Formula	Case	Functional	Remark	Result
rutile GeO₂:H (P42/mnm) with H_O on 2.08% of O sites, 1.5×10²¹ cm⁻³	periodic array of neutral dopants, at the undoped r2SCAN lattice, no spin-orbit coupling	r2SCAN	the same calculation in HSE06 missed its lab check	rise of the absorption edge (undoped host with as many electrons in rigid bands) 1.523 eV; optical effective mass (undoped host with as many electrons in rigid bands) 0.492 m_e; unscreened plasma energy (undoped host with as many electrons in rigid bands) 2.05 eV
GaSb (F-43m) with Mg on 6.25% of the Ga sites (1.1×10²¹ cm⁻³)	periodic array of neutral dopants, at the undoped r2SCAN+rVV10 lattice, no spin-orbit coupling	TASK on r²SCAN geometries	the same calculation in HSE06 missed its lab check	rise of the absorption edge (undoped host with as many holes in rigid bands) 0.732 eV; optical effective mass (undoped host with as many holes in rigid bands) 0.334 m_e; unscreened plasma energy (undoped host with as many holes in rigid bands) 2.13 eV